Simulation summary

When Tl2RuBr2F4 (space group P-1) is calculated with DFT (r2SCAN), the shortest Ru–F bond length is 1.89 Å, the shortest Ru–Br bond length is 2.50 Å and the shortest Tl–F bond length is 2.66 Å.
When monoclinic CuF8K2 (space group C2/m) is calculated with DFT (r2SCAN), the shortest F–F distance is 1.41 Å, the shortest Cu–F bond length is 1.77 Å and the shortest K–F bond length is 2.65 Å.
When monoclinic CsO8PdRu2 (space group C2/m) is calculated with DFT (r2SCAN), the shortest Ru–O bond length is 1.73 Å, the shortest Pd–O bond length is 2.00 Å and the shortest Cs–O bond length is 3.13 Å.
When Ti4GeSiC2 (space group P-6m2) is calculated with DFT (r2SCAN), the shortest Ti–C bond length is 2.11 Å, the shortest Ti–Si bond length is 2.68 Å and the shortest Ti–Ge bond length is 2.73 Å.
When monoclinic Dy2K3O6Tm (space group C2/m) is calculated with DFT (r2SCAN), the shortest Tm–O bond length is 2.27 Å, the shortest Dy–O bond length is 2.30 Å and the shortest K–O bond length is 2.77 Å.
We ran DFT (r2SCAN) on monoclinic Ca2MgO6Te (space group C2/m) and found that its shortest Te–O bond length is 1.92 Å, its shortest Mg–O bond length is 2.05 Å and its shortest Ca–O bond length is 2.32 Å.
We ran DFT (r2SCAN) on SrAuZn2In (space group I4mm) and found that its shortest Au–Zn bond length is 2.61 Å, its shortest Zn–In bond length is 2.71 Å and its shortest Sr–Zn bond length is 3.47 Å.
We ran r²SCAN+U+rVV10 on monoclinic Cl9Cr2PbRb3 (space group C2) and found that its shortest Cr–Cl bond length is 2.37 Å, its shortest Pb–Cl bond length is 2.74 Å and its shortest Rb–Cl bond length is 3.28 Å.
We ran DFT (r2SCAN) on KNaCuF6 (space group P312) and found that its shortest Cu–F bond length is 1.82 Å, its shortest Na–F bond length is 2.27 Å and its shortest K–F bond length is 2.65 Å.
We ran DFT (r2SCAN) on tetragonal MgMn2Zr3 (space group P4/mmm) and found that its shortest Zr–Mn bond length is 2.91 Å and its shortest Mg–Mg distance is 3.07 Å.
When monoclinic NdS6Y3 (space group P21/m) is calculated with DFT (r2SCAN), the shortest Y–S bond length is 2.66 Å and the shortest Nd–S bond length is 2.90 Å.
We ran DFT (r2SCAN) on Ta4GaC2S (space group P-6m2) and found that its shortest Ta–C bond length is 2.18 Å, its shortest Ta–S bond length is 2.59 Å and its shortest Ta–Ga bond length is 2.81 Å.